Simulation summary

Compound, Space group, Case, Functional, Average electron effective mass [m_e]
Te2Se, P63mc, "two-dimensional structure, 2-layer-thick film", HISS+SOC, 0.13